DFT results

formula & space group & system & functional & remark & result \\
\hline
Ca2Mn2P2N & C2/m & - & MACE-MPA-0 (machine-learned potential) & - & formation energy -0.95 eV per atom \\
yttrium tetraboride & P4/mbm & Sc-for-Y substitution, on 1 of 8 sublattice sites & hybrid DFT (HSE06) & - & ΔE_sub 0.75 eV \\
Ga3AlSb4 & C2221 & In substituting for Al, 1 in 4 & hybrid DFT (HSE06) & - & computed largest E_g near the Fermi energy 0.905 eV; computed energy gap between occupied and unoccupied states 0.905 eV \\
TiSe2 & Fd-3m & (001) surface, 10.0 Å film & hybrid DFT (HSE06) & - & E_vac − E_VBM 5.97 eV \\
Ba2MgBi2 & Cmc21 & (100) surface, 7.5 Å film & r²SCAN+D4+SOC & doubtful: it includes the strain energy of another functional's geometry & E_surf 0.72 J/m^2 \\
Sc2Mn2CSi2 & I4/mmm & neutral C vacancy, 35-atom cell & DFT (PBEsol) & - & average DOS within approximately ±0.4 eV of the Fermi level 0.775 states/eV per atom; spin polarization P close to the Fermi level -0.07 %; net μ_spin per cell 4.617 Bohr magnetons; highest spin moment of any atom 0.609 Bohr magnetons \\
Ca4SnP (calcium tin phosphide) & P4/mmm & (101) face, 8.2 Å thick film & hybrid DFT (HSE06) & - & average DOS within approximately ±0.2 eV of the Fermi level 0.295 states/eV per atom \\
Zr2TiN (zirconium titanium nitride) & Immm & - & DFT (PBEsol) & - & average DOS within approximately ±0.2 eV of the Fermi level 0.763 states/eV per atom; mean Fermi speed 2.924 10⁵ m/s \\
intermetallic Ni5Al3 & Cmmm & - & DFT (PBEsol) & - & mean atomic volume 11.3 Å3/atom \\
ordered Mg0.5Zn0.5Se & P3m1 & Sb-for-Se substitution (site 6 of 6), with 5.56% antimony & DFT (r2SCAN) & - & computed largest E_g near the Fermi energy 1.173 eV; computed energy gap between occupied and unoccupied states 0.000 eV \\
triplatinum tetroxide & Pm-3n & (111) face, 6.4 Å thick film & SOGGA & - & electron work function 5.45 eV \\
intermetallic TiCuAl2 & R-3m & - & SG4 & - & average DOS within approximately ±0.4 eV of the Fermi level 0.752 states/eV per atom \\